At the transition-state theory on r2SCAN+rVV10 level, tetrakis(tert-butoxo)hafnium adsorbed on a full inhibitor layer of acetic acid (bound by AcOH + NH2* → C2H3O2* + NH3; 4.3 per nm²) on amorphous Si<sub>3</sub>N<sub>4</sub> film surface with NH<sub>2</sub> and NH site densities of 4.3 and 4.3 nm⁻², respectively (1.16 nm² cell) (remark: not checked against measurements; crowded by its periodic images; one patch of a glass that a learned potential made; the slab has a lower form; with estimated vibrations) shows a molecular desorption activation energy from the local Arrhenius slope at 250 °C of 0.85 eV, a log10 of the pre-exponential for desorption of the adsorbed molecule without reaction, in s⁻¹, at 250 °C of 20.8, a log10(k<sub>des</sub>/s⁻¹) for molecular desorption at 150 °C of 10.7 and a log10(k<sub>des</sub>/s⁻¹) for molecular desorption at 250 °C of 12.6.
At the GGA-PBEsol level, TiO<sub>2</sub>:F (rutile, 4 F_O + 1 V_Ti in 16 f.u.) (lowest arrangement found, stress-free, space group P1, the ideal rutile cell's axes a ≤ b) (remark: the same calculation in PBEsol on the r2SCAN+rVV10 structure missed its lab check) shows a clamped-ion permittivity ε<sub>∞</sub>,a of 6.39, a high-frequency dielectric constant along b of 6.45 and an ε<sub>∞</sub> along c of 7.58.
At the RPBE-D3//r2SCAN+rVV10 level, AlCl₃ adsorbed on GaN(10-10) carrying a single OH on every top-layer Ga and a single H on every top-layer N (coverage 1.01 per nm², reacted: split into AlOHCl2 (with OH from the surface, on O) and Cl (on Ga), 1 Al-Cl bond opened) (remark: not checked against measurements; counts from the monomer, though the vapour can be largely dimers; other products may be lower) shows a reactive adsorption energy from the gas (negative if exothermic) of -2.23 eV.
According to rev-vdW-DF2 on r2SCAN+rVV10 geometries, one NO molecule in OSG network (SiCOH) of composition Si<sub>32</sub>C<sub>16</sub>O<sub>48</sub>H<sub>32</sub> whose bridging units are 25% CH<sub>2</sub> (at one cell's bottleneck, in a ring of 10 Si, 3 C and 7 O atoms, centred 1.62 Å from the nearest atom of the undisturbed glass, closest contact O to H 2.10 Å) (remark: not checked against measurements; the glass is a bond-switching model; the search can miss sites where the gas takes an electron or reacts) has a percolation barrier for permeation through the glass, measured from the free gas of 0.69 eV and a migration barrier from the lowest-energy site to the highest saddle point on the most favorable path through the glass of 1.02 eV.
At the transition-state theory on optB88-vdW//r2SCAN+rVV10 level, bis(cyclopentadienyl)ruthenium adsorbed on a full inhibitor layer of butylphosphonic acid (bound by BuPO3H2 → PC4H10O3* + ½ H2; 5.6 per nm²), less one molecule per cell, on bare TiN(100) (1.78 nm² cell, gas at 10 Pa) (remark: not checked against measurements; with estimated vibrations) shows a lg θ<sub>eq</sub> for molecular adsorption at 250 °C, with no reactions considered of -5.1.
At the HSE level, a silicon interstitial in rutile titanium(IV) oxide (space group P4<sub>2</sub>/mnm) (with the pure elements as reservoirs) (remark: a lower state may be missing; not checked against measurements) shows a formation energy with the Fermi level at midgap of -6.44 eV, a preferred defect charge q with the electron chemical potential at mid-gap of 4 e and a formation energy at the VBM for charge state +4 of -13.26 eV.
At the r²SCAN level, La on Hf's site in a stack of amorphous HfO<sub>2</sub> between Pt(111) electrodes (8.9 Å from the electrode's outer plane at interface 2, in the amorphous HfO2, at a site bonded to 7 O, 9.9×10¹³ per cm²) (remark: one site in one model) shows a number of electrons the electrode gains from the defect, from Bader analysis of -0.41, a Bader charge of the La atom of 2.22 e and a La–O bond length, the shortest bond of the La atom of 2.35 Å.
According to LAK + Boltzmann transport with a constant relaxation time, La<sub>3</sub>Pd<sub>4</sub>Si<sub>4</sub> (space group Immm) (r2SCAN structure, axes a < b < c) (remark: the same calculation in r2SCAN missed its lab check on Hall coefficients for a constant mean free path; so anisotropic that a polycrystal's value can lie far from the mean) has an ordinary Hall coefficient for B ∥ a and ω<sub>cτ</sub> ≪ 1 at 295 K (R<sub>H</sub> < 0 for electrons) of 3.40 ×10⁻¹⁰ m³/C, an ordinary low-field Hall coefficient R<sub>H</sub> for B ∥ b at 295 K (negative for electrons) of 2.27 ×10⁻¹⁰ m³/C, a low-field ordinary R<sub>H</sub> (295 K, H ∥ c) of -2.07 ×10⁻¹⁰ m³/C and a direction-averaged ordinary low-field Hall coefficient R<sub>H</sub> at 295 K (negative for electrons) of 1.20 ×10⁻¹⁰ m³/C.
At the RPBE//rev-vdW-DF2 level, CH2C(C)O adsorbed on Pt(111) (remark: the same calculation in rev-vdW-DF2 missed its lab check) shows an E<sub>form</sub> (ref. CH<sub>4</sub>(g), H<sub>2</sub>O(g), H<sub>2</sub>(g)) of 4.98 eV.
At the HSE level, a boron substitutional on aluminum in normal spinel magnesium aluminium oxide (remark: this charge state isn't settled) shows a nearest-neighbor B-O distance (charge state 0) of 1.39 Å, an off-center displacement of B (charge state 0) of 0.89 Å, a nearest-neighbor B-O distance (charge state -2) of 1.38 Å and an off-center displacement of B (charge state -2) of 1.27 Å.
According to PBE0-D3(BJ)//ωB97X-D3(BJ), the gas-phase dissociative ionization e⁻ + ZrCl3(NSi2H6) → ZrCl2(NSi2H6)⁺ (rearranged) + Cl + 2 e⁻ (remark: not checked against measurements) has an E<sub>th</sub> (thermochemical, 0 K) of 11.34 eV.
At the HISS level, defect complex V_O + 2 H near the heterointerface of an amorphous Al<sub>2</sub>O<sub>3</sub> film on amorphous InGaZnO<sub>4</sub> (1.6 Å into the amorphous InGaZnO4 from interface 2) (remark: one site in one model; the passivant doesn't stay bonded at the defect; not checked against measurements) shows a binding energy of 2 H relative to free atoms (positive = bound), in charge state 0 before and after of 3.83 eV.
At the HSE06 on r2SCAN geometries level, an In atom (bonded to 5 O; 2.95 Å from the defect) at an O vacancy holding one H (charge -1; as H on metal; the missing O was bonded to 3 In; nearest metals In at 2.1 Å, In at 2.1 Å, In at 2.2 Å, Ga at 3.3 Å and In at 3.3 Å) in amorphous InGaZnO_x (In/Ga/Zn molar ratio 2/1/2) (remark: such values missed their lab check, which had only other elements; a learned potential made the glass; metals trap two of the electrons, and in HSE06 such forms are almost never as stable as charge +1) shows a C_Q (e²qQ/h) of ¹¹⁵In of 159 MHz.
According to harmonic transition-state theory on rev-vdW-DF2, the elementary step CCC* + * → C2* + C* on Ru(10-15) (remark: this method missed its lab check on barriers) has a log10(k<sub>f</sub>/s⁻¹) at 200 °C of 3.4, a log10(k<sub>f</sub>/s⁻¹) at 300 °C of 5.1, a log10(k<sub>f</sub>/s⁻¹) at 400 °C of 6.3 and a log10 of the reverse reaction rate per site in s⁻¹ at unit coverages and 300 °C of -3.4.
According to r2SCAN+rVV10, one CH4 molecule in PSG with a 1:8 P:Si atomic ratio (modeled as Si<sub>32</sub>P<sub>4</sub>O<sub>74</sub>) (at one cell's bottleneck, in a ring of 7 Si, 2 P and 9 O atoms, centred 1.8 Å from the nearest atom of the undisturbed glass, closest contact H to O 2.02 Å, at the transition state) (remark: the glass is a bond-switching model) has a net charge of the molecule from Bader analysis of -0.01 e, a longest molecular bond length of 1.086 Å, a Δr<sub>max</sub> of the host atoms of 0.99 Å and a distortion energy of the glass matrix of 0.89 eV.
According to LAK on r2SCAN geometries, an O atom (bonded to 1 In, 2 Ga and 1 Zn; 2.90 Å from the defect) at an O vacancy (charge 0; the missing O was bonded to 2 In and 1 Ga; nearest metals Ga at 1.7 Å, In at 2.0 Å, In at 2.5 Å, Zn at 2.9 Å and In at 3.0 Å) in amorphous phase of InGaZnO<sub>4</sub> (270 K/ps quench) (remark: such values missed their lab check; a learned potential made the glass) has a NQCC C_Q for ¹⁷O of 2.86 MHz.